{"compound": "monoclinic NiTa2Se7", "space_group": "C2/m", "method": "r2SCAN+rVV10", "Se-p fraction of N(EF) [%]": 51}
{"compound": "monoclinic Na5Ca3Mn2Se10", "space_group": "C2/m", "method": "DFT (r2SCAN)", "Se-p fraction of N(EF) [%]": 96}
{"compound": "RhZr2Se6", "space_group": "R-3", "method": "DFT (r2SCAN)", "Se-p fraction of N(EF) [%]": 68}
{"compound": "cubic BiPtSe", "space_group": "P2_13", "method": "DFT (r2SCAN)", "Se-p fraction of N(EF) [%]": 33}
{"compound": "hexagonal Ni2Mo5Se13", "space_group": "P-6m2", "method": "DFT (r2SCAN)", "Se-p fraction of N(EF) [%]": 52}
{"compound": "Mo3Se4", "space_group": "R-3", "method": "DFT (r2SCAN)", "Se-p fraction of N(EF) [%]": 32}
{"compound": "tyrrellite (CuCo2Se4)", "method": "r2SCAN+rVV10", "Se-p fraction of N(EF) [%]": 56}